compound  space group  theory  net magnetic moment [μB/atom]
Sr(HF)2(HF2)F  P1  r²SCAN  0.00